When CuGaCl4 (P-42c) is calculated with HSE06, the computed least direct gap is 3.84 eV and the computed band gap with spin-orbit coupling is 3.74 eV.

We ran r2SCAN+rVV10 on CH3EuO7S (P4_3) and found that its nearest neighbours (H–O) is 0.97 Å, its nearest neighbours (H–C) is 1.10 Å, its nearest neighbours (C–O) is 1.26 Å, its nearest neighbours (S–O) is 1.46 Å and its nearest neighbours (Eu–O) is 2.31 Å.

When ScMgAgIn (F-43m) is calculated with r²SCAN, the mean Bader charge (Sc) is 1.44 e, the mean Bader charge (Mg) is 1.54 e, the mean Bader charge (Ag) is -1.42 e and the mean Bader charge (In) is -1.56 e.

When Cs2Cu2USe4 (C2/m) is calculated with r2SCAN+rVV10, the band centre from the valence band top (filled shells, U 5f) is -0.82 eV, the electrons per atom (filled shells, Se 4p) is 4.8 and the band centre from the valence band top (filled shells, Se 4p) is -3.22 eV.

When V2Ni3Si (R-3m) is calculated with r²SCAN, the states at the Fermi level per eV per atom of its element (V 3d) is 1.40, the states at the Fermi level per eV per atom of its element (Ni 3d) is 0.71 and the states at the Fermi level per eV per atom of its element (Si 3p) is 0.19.

We ran r²SCAN on Rb2Na2SiO4 (Pbca) and found that its mean Bader basin volume (Rb) is 25.1 Å³, its mean Bader basin volume (Na) is 9.1 Å³, its mean Bader basin volume (Si) is 2.9 Å³ and its mean Bader basin volume (O) is 18.8 Å³.

We ran r²SCAN on Ca2Au3Sb (Fmmm) and found that its absorption of a small sphere in water (400 to 700 nm) is 22 μm²/μm³ and its absorption of a small sphere in water (700 to 1350 nm) is 4.4 μm²/μm³.

We ran r²SCAN on La2AgSi2 (P4/mbm) and found that its unscreened plasma energy of free electrons is 3.20 eV, its least unscreened plasma energy over polarisations is 2.22 eV, its lowest plasmon is 12.95 eV, its sunlight absorbed by an opaque piece is 52 %, its daylight through a 10 nm film is 26 % and its width of hyperbolic range is 0.00 eV.

When SrCaPdCu (Amm2) is calculated with r²SCAN, the field gradient Vzz (Cu) is 4.63 ×10²¹ V/m², the field gradient's asymmetry (Cu) is 0.38, the quadrupole coupling size (Cu) is 24.6 MHz and the highest NQR line (Cu) is 12.6 MHz.

We ran r²SCAN on Sc3AlC3 (Pmma) and found that its interband ε2 (0.5 eV) is 29, its interband ε2 (0.75 eV) is 27, its interband ε2 (1 eV) is 21, its interband ε2 (1.25 eV) is 18, its interband ε2 (1.5 eV) is 14 and its interband ε2 (2 eV) is 11.

We ran r²SCAN on Zr2Co3Si (P6_3/mmc) and found that its interband ε2 (0.5 eV) is 64, its interband ε2 (0.75 eV) is 53, its interband ε2 (1 eV) is 53, its interband ε2 (1.25 eV) is 43, its interband ε2 (1.5 eV) is 39 and its interband ε2 (2 eV) is 24.

We ran r²SCAN on MgAl7 (Fm-3m) and found that its colour CIELAB (L*) is 95, its colour CIELAB (a*) is -1, its colour CIELAB (b*) is 0.00 and its colour CIELAB (C*) is 2.